Computed values

formula  symmetry  theory  result
Sc5Ni4Al  P4/mmm  r²SCAN  Drude plasma frequency 5.03 eV; Fermi velocity vF (rms) 5.06 ×10⁵ m/s; electrical resistivity times electron MFP 10.2 ×10⁻¹⁶ Ω m²; minimum plasma energy ħω_p 4.32 eV; highest plasma frequency ωp in any direction 5.35 eV; resistivity scaling figure of merit ρλ for the best axis 8.99 ×10⁻¹⁶ Ω m²
LaAg2Zn  Fm-3m  r²SCAN  Drude plasma frequency 5.23 eV; Fermi velocity vF (rms) 4.51 ×10⁵ m/s; electrical resistivity times electron MFP 9.32 ×10⁻¹⁶ Ω m²
La4CuAu3  Pmm2  r²SCAN  Drude plasma frequency 3.67 eV; Fermi velocity vF (rms) 4.76 ×10⁵ m/s; electrical resistivity times electron MFP 18.2 ×10⁻¹⁶ Ω m²; minimum plasma energy ħω_p 3.35 eV; highest plasma frequency ωp in any direction 3.94 eV; resistivity scaling figure of merit ρλ for the best axis 15.7 ×10⁻¹⁶ Ω m²
Ca8BiSb5  I-4  r2SCAN+rVV10  Drude plasma frequency 1.92 eV; Fermi velocity vF (rms) 2.42 ×10⁵ m/s; electrical resistivity times electron MFP 37.1 ×10⁻¹⁶ Ω m²; minimum plasma energy ħω_p 1.91 eV; highest plasma frequency ωp in any direction 1.92 eV; resistivity scaling figure of merit ρλ for the best axis 36.8 ×10⁻¹⁶ Ω m²
MgZrIr2  P4/mmm  r²SCAN  Drude plasma frequency 3.39 eV; Fermi velocity vF (rms) 6.19 ×10⁵ m/s; electrical resistivity times electron MFP 30.0 ×10⁻¹⁶ Ω m²; minimum plasma energy ħω_p 3.07 eV; highest plasma frequency ωp in any direction 3.96 eV; resistivity scaling figure of merit ρλ for the best axis 19.5 ×10⁻¹⁶ Ω m²
Sr2Pd5Ag12  R-3m  r²SCAN  Drude plasma frequency 4.42 eV; Fermi velocity vF (rms) 6.61 ×10⁵ m/s; electrical resistivity times electron MFP 17.8 ×10⁻¹⁶ Ω m²; minimum plasma energy ħω_p 4.05 eV; highest plasma frequency ωp in any direction 5.09 eV; resistivity scaling figure of merit ρλ for the best axis 14.6 ×10⁻¹⁶ Ω m²
MgZr  Pmmn  r²SCAN  Drude plasma frequency 2.72 eV; Fermi velocity vF (rms) 3.06 ×10⁵ m/s; electrical resistivity times electron MFP 22.1 ×10⁻¹⁶ Ω m²; minimum plasma energy ħω_p 1.73 eV; highest plasma frequency ωp in any direction 3.10 eV; resistivity scaling figure of merit ρλ for the best axis 17.4 ×10⁻¹⁶ Ω m²
Y6CuAl5  Cmmm  r²SCAN  Drude plasma frequency 2.92 eV; Fermi velocity vF (rms) 4.19 ×10⁵ m/s; electrical resistivity times electron MFP 25.6 ×10⁻¹⁶ Ω m²; minimum plasma energy ħω_p 2.77 eV; highest plasma frequency ωp in any direction 3.00 eV; resistivity scaling figure of merit ρλ for the best axis 23.6 ×10⁻¹⁶ Ω m²
Sr4CaAl9  R-3m  r²SCAN  Drude plasma frequency 3.21 eV; Fermi velocity vF (rms) 4.82 ×10⁵ m/s; electrical resistivity times electron MFP 24.6 ×10⁻¹⁶ Ω m²; minimum plasma energy ħω_p 1.64 eV; highest plasma frequency ωp in any direction 3.76 eV; resistivity scaling figure of merit ρλ for the best axis 18.5 ×10⁻¹⁶ Ω m²
GdNiAl  P-62m  r²SCAN  Drude plasma frequency 3.22 eV; Fermi velocity vF (rms) 3.41 ×10⁵ m/s; electrical resistivity times electron MFP 17.5 ×10⁻¹⁶ Ω m²; minimum plasma energy ħω_p 2.44 eV; highest plasma frequency ωp in any direction 4.39 eV; resistivity scaling figure of merit ρλ for the best axis 9.66 ×10⁻¹⁶ Ω m²
Ca2AgGe3  Fmmm  r²SCAN  Drude plasma frequency 2.00 eV; Fermi velocity vF (rms) 4.59 ×10⁵ m/s; electrical resistivity times electron MFP 58.8 ×10⁻¹⁶ Ω m²; minimum plasma energy ħω_p 1.62 eV; highest plasma frequency ωp in any direction 2.38 eV; resistivity scaling figure of merit ρλ for the best axis 42.5 ×10⁻¹⁶ Ω m²
RbCaMn2Br8  P-3  r2SCAN+U+rVV10  Drude plasma frequency 0.78 eV; Fermi velocity vF (rms) 0.95 ×10⁵ m/s; electrical resistivity times electron MFP 84.8 ×10⁻¹⁶ Ω m²; minimum plasma energy ħω_p 0.72 eV; highest plasma frequency ωp in any direction 0.81 eV; resistivity scaling figure of merit ρλ for the best axis 81.0 ×10⁻¹⁶ Ω m²
CaRh2As2  I4/mmm  r²SCAN  Drude plasma frequency 3.05 eV; Fermi velocity vF (rms) 3.66 ×10⁵ m/s; electrical resistivity times electron MFP 21.6 ×10⁻¹⁶ Ω m²; minimum plasma energy ħω_p 2.63 eV; highest plasma frequency ωp in any direction 3.74 eV; resistivity scaling figure of merit ρλ for the best axis 18.0 ×10⁻¹⁶ Ω m²
TiCo4Rh  F-43m  r²SCAN  Drude plasma frequency 3.11 eV; Fermi velocity vF (rms) 2.45 ×10⁵ m/s; electrical resistivity times electron MFP 16.7 ×10⁻¹⁶ Ω m²; spin polarization of the current 59 %
PtCrO4  I41md  r²SCAN  Drude plasma frequency 2.15 eV; Fermi velocity vF (rms) 2.43 ×10⁵ m/s; electrical resistivity times electron MFP 27.2 ×10⁻¹⁶ Ω m²; minimum plasma energy ħω_p 2.13 eV; highest plasma frequency ωp in any direction 2.18 eV; resistivity scaling figure of merit ρλ for the best axis 21.1 ×10⁻¹⁶ Ω m²
La6Ir3O  Cmc21  r²SCAN  Drude plasma frequency 1.57 eV; Fermi velocity vF (rms) 2.01 ×10⁵ m/s; electrical resistivity times electron MFP 43.9 ×10⁻¹⁶ Ω m²; minimum plasma energy ħω_p 1.50 eV; highest plasma frequency ωp in any direction 1.66 eV; resistivity scaling figure of merit ρλ for the best axis 39.7 ×10⁻¹⁶ Ω m²